{"formula": "a Σ5 twist (100) grain boundary in Cu, second form", "xc": "r2SCAN (CP2K, on a learned potential's structure, mesh ang: 28, transmission mesh ang: 130)", "GB resistance-area product (RA) [fΩ m²]": 0.186}
{"formula": "a (11-23) grain boundary in Ru with its roomy atom taken out", "xc": "r2SCAN (our DFT code, on a learned potential's structure)", "GB resistance-area product (RA) [fΩ m²]": 0.733}